First-principles data

We ran r2SCAN+rVV10 on the reaction Si-H* + MoCl5 → Si-MoCl4* + HCl (ligand exchange on a hydrogen-ended surface) on dimerized Si(100)-(2×1), θ(H) = 1 ML, one H on every dimer atom (cell cross-section 1.18 nm² parallel to the surface) and found that its change in activation energy on including ZPE, with the adsorbed state as the initial state is -0.07 eV, its zero-point correction to E$_{TS}$, with the separated reactants as the zero of energy is -0.07 eV, its ZPE correction to the adsorption energy of the unreacted adsorbed state is 0.01 eV and its zero-point correction to ΔE$_{rxn}$, from the separated reactants to the separated products is -0.04 eV.